Calculated properties

compound  symmetry  case  functional  remark  result
Al1 As1 C2 Nb4  P$\bar{6}$m2  -  r²SCAN+D3(BJ)  -  electronic density of states near the Fermi level (within about 0.2 eV) 0.353 states/eV per atom
Al2 Nb2 Ti3  R$\bar{3}$m  (0001)-oriented surface, film thickness 6.7 Å  GAM  -  electronic density of states near the Fermi level (within about 0.2 eV) 1.567 states/eV per atom
Mn4 Nb5 W1  P4/mmm  (101)-oriented surface, film thickness 12.0 Å  vdW-DF2  -  electronic density of states near the Fermi level (within about 0.2 eV) 0.743 states/eV per atom; DOS spin polarization near E$_F$ -5.83 %; largest atomic spin magnetic moment 3.594 μB
BaAgSn  P4/nmm  (100) surface, 4.9 Å film  r²SCAN+SOC  doubtful  electronic density of states near the Fermi level (within about 0.2 eV) 0.469 states/eV per atom
TiNb2Mo3  Amm2  (010) surface, 4.6 Å film  HISS+SOC  -  electronic density of states near the Fermi level (within about 0.2 eV) 0.924 states/eV per atom
Ti2IrSi2  P4/mbm  (100) surface, 12.2 Å film  N12  -  electronic density of states near the Fermi level (within about 0.2 eV) 0.582 states/eV per atom
MgEr2  I4/mmm  -  r2SCAN  -  electronic density of states near the Fermi level (within about 0.2 eV) 2.679 states/eV per atom; average v$_F$ 1.012 10⁵ m/s; DOS spin polarization near E$_F$ -64.40 %; largest atomic spin magnetic moment 2.983 μB
Ti2InN  P63/mmc  (10-10) surface, 7.9 Å film  r2SCAN  -  electronic density of states near the Fermi level (within about 0.2 eV) 0.852 states/eV per atom
Fe4Co3  I4/mmm  -  LDA  -  electronic density of states near the Fermi level (within about 0.2 eV) 0.820 states/eV per atom; DOS spin polarization near E$_F$ -62.76 %; largest atomic spin magnetic moment 2.720 μB
Ca3Ag2Zn  Cmmm  -  HSE06  -  electronic density of states near the Fermi level (within about 0.2 eV) 0.685 states/eV per atom
MgPd8  I4/mmm  -  r²SCAN+SOC  -  electronic density of states near the Fermi level (within about 0.2 eV) 1.160 states/eV per atom
Al4 Ni2 Pt1 Ru1  P4mm  -  r²SCAN+rVV10  -  electronic density of states near the Fermi level (within about 0.2 eV) 0.377 states/eV per atom
Co1 Ga1 Mn1  I4mm  (110)-oriented surface, film thickness 4.2 Å  HSEsol  -  electronic density of states near the Fermi level (within about 0.2 eV) 0.324 states/eV per atom; DOS spin polarization near E$_F$ 17.26 %; largest atomic spin magnetic moment 3.879 μB
Hf1 Pd1 Ta1 Ti1  P4mm  -  PBEsol  -  electronic density of states near the Fermi level (within about 0.2 eV) 0.861 states/eV per atom; average v$_F$ 3.967 10⁵ m/s; modulus of rigidity (Hill average) 42.80 GPa; E$_{Hill}$ 118.0 GPa; elastic stiffness constant C$_{11}$ 187.4 GPa; elastic stiffness constant C$_{12}$ 166.7 GPa
Hf1 P2 Sc1  R$\bar{3}$m  (10$\bar{1}$0)-oriented surface, film thickness 4.2 Å  PBEsol  -  electronic density of states near the Fermi level (within about 0.2 eV) 0.517 states/eV per atom
NbS2  R3m  sheet, 4 layers  HISS  -  electronic density of states near the Fermi level (within about 0.2 eV) 0.510 states/eV per atom